clean W(110) surface, reaction Mo(NMe2)4 → Mo(NMe2)3* + NMe2* (Mo(NMe2)4 = tetrakis(dimethylamido)molybdenum) at a full inhibitor layer of bis(dimethylamino)dimethylsilane (bound by SiMe2(NMe2)2 → SiC4H12N* + C2H6N*; 1.3 per nm²), less one molecule per cell,, 1.48 nm² supercell | rev-vdW-DF2//r2SCAN+rVV10 (remark: not checked against measurements; the inhibitors move aside, over an unknown barrier) | transition-state energy (relative to the separated reactants) -2.41 eV | activation barrier (from the adsorbed state) 0.29 eV | shift of the transition-state energy by the inhibitor (inhibited less uninhibited surface, each at its best site) 1.83 eV | reaction energy (from the separated reactants to the adsorbed products) -3.06 eV
non-crystalline SiO2 with 4.1 surface OH groups per square nanometer, reaction O-[C3H9Si]* + WF6 → O-WF5* + [C3H9Si]F at a full inhibitor layer of (dimethylamino)trimethylsilane (bound by SiMe3(NMe2) + H* → SiC3H9* + C2H7N; 2.8 per nm²), 1.45 nm² supercell | optB88-vdW//r2SCAN+rVV10 (remark: not checked against measurements; one patch of a glass that a learned potential made; the slab has a lower form) | transition-state energy (relative to the separated reactants) 1.21 eV | activation barrier (from the adsorbed state) 1.65 eV | reaction energy (from the separated reactants to the adsorbed products) -0.32 eV | reaction energy (from the separated reactants to the separated products) -0.22 eV
amorphous HfO2 with 6.7 OH per nm², reaction O-H* + HfCl4 → O-HfCl3* + HCl at a full inhibitor layer of iodoethane (bound by EtI → C2H5* + I*; 1.7 per nm²), 1.19 nm² cell | ωB97M-V//r2SCAN+rVV10 (remark: not checked against measurements; one patch of a glass that a learned potential made) | transition-state energy (relative to the separated reactants) -0.60 eV | activation barrier (from the adsorbed state) 1.31 eV | shift of the transition-state energy by the inhibitor (inhibited less uninhibited surface, each at its best site) 1.00 eV | reaction energy (from the separated reactants to the adsorbed products) -0.85 eV | reaction energy (from the separated reactants to the separated products) -0.65 eV
clean Mo(110) surface, reaction MoOCl4 → MoOCl3* + Cl* at a full inhibitor layer of butylphosphonic acid (bound by BuPO3H2 → PC4H10O3* + ½ H2; 5.9 per nm²), 1.54 nm² supercell | rev-vdW-DF2//r2SCAN+rVV10 (remark: not checked against measurements; from a constrained structure, not a true saddle) | transition-state energy (relative to the separated reactants) 5.67 eV
clean Cu(111) surface, reaction AlMe3 → AlMe2* + Me* (AlMe3 = trimethylaluminium) at a full inhibitor layer of butanethiol (bound by BuSH → C4H9S* + ½ H2; 6.1 per nm²), less one molecule per cell,, 1.48 nm² supercell | rev-vdW-DF2//r2SCAN+rVV10 (remark: not checked against measurements; from a constrained structure, not a true saddle; the top may be a constrained point on the way into the layer) | transition-state energy (relative to the separated reactants) 0.18 eV | activation barrier (from the adsorbed state) 0.49 eV | shift of the transition-state energy by the inhibitor (inhibited less uninhibited surface, each at its best site) 0.74 eV
non-crystalline Al2O3 with 7.2 surface OH groups per square nanometer, reaction O-[C3H9Si]* + Ru(EtCp)2 → O-Ru(EtCp)* + [C3H9Si]EtCp (Ru(EtCp)2 = bis(ethylcyclopentadienyl)ruthenium) at a full inhibitor layer of (dimethylamino)trimethylsilane (bound by SiMe3(NMe2) + H* → SiC3H9* + C2H7N; 2.7 per nm²), 1.11 nm² supercell | ωB97M-V//r2SCAN+rVV10 (remark: not checked against measurements; a higher saddle may lie on the way; from a constrained structure, not a true saddle; one patch of a glass that a learned potential made; the slab has a lower form) | transition-state energy (relative to the separated reactants) 3.38 eV | activation barrier (from the adsorbed state) 4.25 eV
amorphous Si3N4 with 4.3 NH2 and 4.3 NH per nm², reaction [C4H8O]* + Mo(CO)6 → [C4H8O]Mo(CO)5* + CO at a full inhibitor layer of butanal (bound by butanal → C4H8O*; 0.9 per nm²), 1.16 nm² cell | r2SCAN+rVV10 (remark: not checked against measurements; a higher saddle may lie on the way; from a constrained structure, not a true saddle; its edge-sharing tetrahedra may be unusually reactive; one patch of a glass that a learned potential made; the slab has a lower form) | transition-state energy (relative to the separated reactants) 1.90 eV | activation barrier (from the adsorbed state) 2.49 eV
GaN(0001) surface with spectator H adatoms away from the reaction site, reaction SiH2(g) + NH2* → NH(SiH3)* (insertion in a surface bond) at a surface Ga atom, 0.75 ML H coverage, H on an adjacent Ga, 1.05 nm² surface cell | RPBE//r2SCAN+rVV10 (remark: not checked against measurements; a higher saddle may lie on the way; a structure isn't fully relaxed; the surface rearranged as it relaxed) | transition-state energy (relative to the separated reactants) -0.07 eV
clean Ru(0001) surface, reaction Ru(EtCp)(NC4H4) → C11H12NRu* + H* (by C-H scission; Ru(EtCp)(NC4H4) = (ethylcyclopentadienyl)(pyrrolyl)ruthenium), 1.01 nm² supercell | optB88-vdW//r2SCAN+rVV10 (remark: r2SCAN+rVV10 missed its lab check on barriers; crowded by its periodic images) | transition-state energy (relative to the separated reactants) -2.93 eV
organosilicate glass (SiCOH) with one methyl group to each Si (modelled as Si22C22O33H66), reaction Si-O + NH3 → Si-NH2 + H-O of one molecule with one Si-O bond, mean over 3 typical bonds | r2SCAN+rVV10 (remark: barely checked against measurements; the glass is a bond-switching model; probably about 0.2 eV too low, to judge by coupled cluster on molecules) | transition-state energy (relative to the free gas and the empty glass) 1.52 eV | activation barrier (from the molecule's lowest state beside the bond) 1.66 eV
bare TiN(100), reaction [C5H7O2]* + HfCl4 → Cl* + [C5H7O2]HfCl3* at a full inhibitor layer of acetylacetone (enol) (bound by Hacac → C5H7O2* + ½ H2; 3.4 per nm²), less one molecule per cell,, 1.78 nm² cell | r2SCAN+rVV10 (remark: not checked against measurements; from a constrained structure, not a true saddle; the top may be a constrained point on the way into the layer) | transition-state energy (relative to the separated reactants) -0.61 eV
Si27C18O45H54 supercell representing low-k OSG (SiCOH) with 2 terminal methyls per 3 Si, reaction Si-CH3 + NH3 → Si-NH2 + CH4 of one molecule with one Si-CH3 bond, a single typical 1.84 Å bond between the attacked Si (bound to 3 O, 1 C) and the leaving C (bound to 3 H, 1 Si, angles to the bond 109°, 111°, 113°) | r2SCAN on r2SCAN+rVV10 geometries (remark: barely checked against measurements; the glass is a bond-switching model; probably about 0.2 eV too low, to judge by coupled cluster on molecules) | transition-state energy (relative to the free gas and the empty glass) 2.45 eV | activation barrier (from the molecule's lowest state beside the bond) 2.56 eV
a-HfSiO4, reaction Hf-O + H2 → Hf-H + H-O of one molecule with one Hf-O bond, one representative bond of length 2.24 Å between the attacked Hf (bound to 6 O) and the departing O (bound to 1 Si and 2 Hf, at 104° and 127° to the bond) | r2SCAN+rVV10 (remark: barely checked against measurements; a learned potential made the glass; probably about 0.2 eV too low, to judge by coupled cluster on molecules; the search is unsure in glasses with a metal; the attacked bond doesn't fully break) | transition-state energy (relative to the free gas and the empty glass) 2.10 eV | activation barrier (from the molecule's lowest state beside the bond) 2.18 eV